Within DFT-r2SCAN, interstitial F (F$_{\mathrm{i}}$) in Al$_3$InP$_4$ in P-43m, No. 215 (an ordered alloy) is found to have a minimum F–P interatomic distance in charge state +1 of 1.81 Å.